First-principles data

We ran transition-state theory on r²SCAN+rVV10 on the reaction Hf(NO3)4 → Hf(NO3)3* + NO3* at a full inhibitor layer of (dimethylamino)trimethylsilane (bound by SiMe3(NMe2) + H* → SiC3H9* + C2H7N; 2.5 per nm²) on amorphous HfO2 with 6.7 OH per nm² (1.19 nm² cell, gas at 10 Pa) (remark: not checked against measurements; from a constrained structure, not a true saddle; one patch of a glass that a learned potential made; the product can fall back, so it assumes a further step that takes 1 s; the top may be a constrained point on the way into the layer; the top of the way in, as none of the reaction's own was located; with estimated vibrations) and found that its log10 of the net rate per site in s⁻¹, ignoring competing reactions (150 °C) is -4.3, its log10 of the net rate per site in s⁻¹, ignoring competing reactions (250 °C) is -6.5 and its log10 of the net rate per site in s⁻¹, ignoring competing reactions (350 °C) is -8.0.
We ran r²SCAN+rVV10 on the reaction [C6H6N]* + HfCl4 → Cl* + [C6H6N]HfCl3* at a full inhibitor layer of aniline (bound by aniline → C6H6N* + ½ H2; 3.7 per nm²) on clean Cu(110) (slab cell with a surface area of 1.08 nm²) (remark: not checked against measurements) and found that its reaction energy (from the separated reactants to the adsorbed products) is -0.38 eV.
We ran optB88-vdW//r²SCAN+rVV10 on the reaction N-H* + HfCp(NMe2)3 → N-Hf(C5H5)(NMe2)2* + HNMe2 (HfCp(NMe2)3 = (cyclopentadienyl)tris(dimethylamido)hafnium) on (111) face of TiN with a complete NH adlayer in the bulk-continuation nitrogen sites (slab cell with a surface area of 0.93 nm²) (remark: r2SCAN+rVV10 missed its lab check on barriers; a higher saddle may lie on the way; crowded by its periodic images; the saddle covers only part of the step) and found that its activation barrier (from the adsorbed state) is 1.69 eV and its transition-state energy (relative to the separated reactants) is 0.58 eV.
When H2O adsorbed on a full inhibitor layer of butyltrihydroxysilane (bound by Si(nBu)(OH)3 + H* → SiC4H11O2* + H2O; 2.8 per nm²) on amorphous SiO2 film surface with an areal OH density of 4.1/nm² (slab cell with a surface area of 1.45 nm²) is calculated with HSE06-D3(BJ)//r²SCAN+rVV10 (remark: r2SCAN+rVV10 missed its lab check on layers' densities and losses; one patch of a glass that a learned potential made; the slab has a lower form), the molecular adsorption energy (negative if bound) is -0.75 eV.
We ran transition-state theory on rev-vdW-DF2//r²SCAN+rVV10 on the reaction HfCp(OMe)3 → Hf(C5H5)(OMe)2* + OMe* (HfCp(OMe)3 = (cyclopentadienyl)trimethoxohafnium) at a full inhibitor layer of butanethiol (bound by BuSH → C4H9S* + ½ H2; 6.1 per nm²), less one molecule per cell, on bare W(110) (1.48 nm² cell, gas at 10 Pa) (remark: not checked against measurements; from a constrained structure, not a true saddle; the inhibitors move aside, over an unknown barrier; the reference layer relaxed to a lower form; with estimated vibrations) and found that its log10 of the rate constant of the reaction from the adsorbed state in s⁻¹ (250 °C) is -31.2.
When the reaction Co(CO)3(NO) → Co(CO)2(NO)* + CO* at a full inhibitor layer of (dimethylamino)trimethylsilane (bound by SiMe3(NMe2) → SiC5H14N* + ½ H2; 1.9 per nm²) on clean Ru(0001) (in-plane cell area 1.57 nm², pressure of the gas 10 Pa) is calculated with transition-state theory on optB88-vdW//r²SCAN+rVV10 (remark: not checked against measurements; from a constrained structure, not a true saddle; the inhibitors move aside, over an unknown barrier; the top may be a constrained point on the way into the layer; with estimated vibrations), the Arrhenius activation energy of the reaction from the adsorbed state (250 °C) is 0.38 eV, the log10 of the rate constant of the reaction from the adsorbed state in s⁻¹ (250 °C) is 7.0, the log10 of the reverse rate constant in s⁻¹ (250 °C) is -16.7 and the log10 of the reaction probability per collision (250 °C) is -6.1.